First-principles data

| formula | symmetry | functional | net magnetization [μB per atom] |
|---|---|---|---|
| NaLuF4 | P21/m | r²SCAN | 0.00 |
| Al<sub>3</sub>La<sub>2</sub>O<sub>5</sub>Si<sub>3</sub>Th<sub>2</sub> | R-3m | r²SCAN | 0.00 |